{"formula": "WC-type TaN", "case": "diffusion of the Sn_Ta-V_Ta complex", "xc": "r2SCAN meta-GGA", "barrier to migration along, but not necessarily only along, [0 0 1] [eV]": 4.23, "three-dimensional diffusion barrier (upper limit) [eV]": 4.23}
{"formula": "BiCuPdS3", "sg": "P212121", "case": "(100) surface, ending in Bi over half a plane of S, Bi, Cu, 2 Pd, Cu and 6 S", "xc": "r2SCAN meta-GGA", "γ_surf [J/m²]": 0.5}